DFT results

Formula & Symmetry & Case & Theory & Remark & Result \\
\hline
In2 Mg5 Sn2 & C2/m, #12 & (001) surface plane, 12.4 Å thick & DFT-PBEsol & - & work function φ 3.71 eV \\
Cd2 Po1 S1 & I-42d, #122 & (110) surface plane, 6.7 Å thick & DFT-HSE06 & - & E_vac − E_VBM 5.68 eV \\
Bi1 In1 Sb1 & P63/mmc, #194 & - & DFT-PBEsol & - & theoretical bandgap energy 0.00 eV \\
Cu2 Sc2 Zn3 & C2/m, #12 & (100) surface plane, 8.3 Å thick & DFT-PBEsol & - & specific surface energy 1.51 J/m² \\
Al5 P2 Sb3 & I-4m2, #119 & neutral aluminum-on-antimony antisite defect (site 2 of 2), relative to the pure elements, supercell of 50 atoms & DFT-HSE06 & doubtful: it includes the strain energy of another functional's geometry & formation enthalpy 2.81 eV \\
Nb5 Si3 & P63/mcm, #193 & platinum replacing silicon, 16.7% Pt doping & BLYP & - & DOS near E_F (about ±0.4 eV) 0.707 states/eV per atom \\
Pb5 S1 Se2 Te2 & C2/m, #12 & (010) surface plane, 8.8 Å thick & DFT-PBEsol & - & electron affinity 3.78 eV \\
Ag1 Ga1 Te2 & R3m, #160 & (11-20) surface plane, 6.7 Å thick & DFT-PBEsol & - & specific surface energy 0.23 J/m² \\
Ba1 Co1 F6 & R-3m, #166 & (11-20) surface plane, 10.9 Å thick & MS0 & doubtful: it includes the strain energy of another functional's geometry & specific surface energy 0.10 J/m² \\
Cu1 Ni2 Sn4 & R-3m, #166 & (10-11) surface plane, 10.7 Å thick & DFT-HSE06 & - & theoretical bandgap energy 0.00 eV \\
N1 Pt1 Sc1 Ti2 & I4/mcm, #140 & neutral missing titanium atom, relative to the pure elements, supercell of 30 atoms & DFT-r2SCAN & - & formation enthalpy 3.58 eV \\
O8 Sc1 Si2 Ta1 & I-4, #82 & neutral native oxygen interstitial, relative to the pure elements, supercell of 24 atoms & SCAN+rVV10 & doubtful: it includes the strain energy of another functional's geometry & formation enthalpy 2.65 eV \\
rutile VO2 & P42/mnm & (101) surface, 11.9 Å film & HSE03 & - & total magnetic moment per atom 0.33 μ_B/atom \\
C1 Fe3 Ti1 & Pm-3m, #221 & tungsten replacing titanium, 1/8 substitution & DFT-r2SCAN & - & ΔE_sub 1.75 eV \\
Br5 Cs1 Mg1 Rb2 & Immm, #71 & (100) surface plane, 7.9 Å thick & DFT-r2SCAN & - & specific surface energy 0.21 J/m² \\
Bi1 In3 Mg12 & P4/mmm, #123 & - & DFT-r2SCAN & - & lattice parameter a 4.475 Å; unit cell dimension c 18.06 Å \\
chalcopyrite ZnSiP2 & I-42d & Sb substituting for Zn, 1 in 10 & DFT (LDA) & doubtful & M_tot per cell 0.000 μ_B; maximum spin magnetic moment on a single atom 0.000 μ_B \\
Hf1 Mg1 Mn1 Se4 & Imma, #74 & - & DFT-r2SCAN & - & maximum spin magnetic moment on a single atom 4.355 μ_B \\
F1 H4 Mn1 O5 P1 & P-1, #2 & chromium replacing manganese, 1/4 substitution & r²SCAN+rVV10 & - & lattice parameter a 5.415 Å; unit-cell edge length b 5.681 Å; unit cell dimension c 7.811 Å; ⟨d⟩ from the doped site to its 6 NNs 2.153 Å; per-atom volume change ΔV/V_0 -0.405 % \\
Co1 Ir1 La1 O6 & P312, #149 & (11-20) surface plane, 5.0 Å thick & DFT-r2SCAN & - & nearest-neighbor distance averaged over all atoms 1.868 Å; film thickness t from the outermost nuclear positions 5.971 Å; shortest interatomic distance d_min 1.710 Å \\
O4 Sc1 Ta1 & P21, #4 & nitrogen replacing oxygen (site 4 of 4), 12.5% N doping & PBE0 & - & theoretical E_gap (HOMO-LUMO) 3.081 eV; M_tot per cell 1 μ_B; maximum spin magnetic moment on a single atom 0.538 μ_B \\
γ-TiAl & P4/mmm, #123 & tantalum replacing titanium, 1/16 substitution & DFT-r2SCAN & - & ΔE_sub 0.24 eV \\
Al1 Ga1 Ni1 Ru1 & Pmmm, #47 & neutral nickel-on-aluminum antisite defect, relative to the pure elements, supercell of 32 atoms & r²SCAN+rVV10 & - & formation enthalpy 1.65 eV \\
Hf3 Se8 Ta1 & P-3m1, #164 & neutral tantalum-on-hafnium antisite defect (site 2 of 2), relative to the pure elements, supercell of 36 atoms & PET-OMAD-S (machine-learned potential) & doubtful: it includes the strain energy of another functional's geometry & formation enthalpy 1.82 eV \\